Computed values

Q: What does DFT (LDA) give for a (11-20) film of SrMgZn2Ge2 (about 9 Å thick (on the ordered crystal's own axes), with In for the outermost Zn)?
A: The work function Φ is 3.93 eV.

Q: What does BEEF-vdW give for the (110) surface of Pt5Ge (C2/m) (4.5 Å film)?
A: The density of electronic states g(E) within roughly 0.2 eV on either side of the Fermi level is 1.219 states/eV per atom.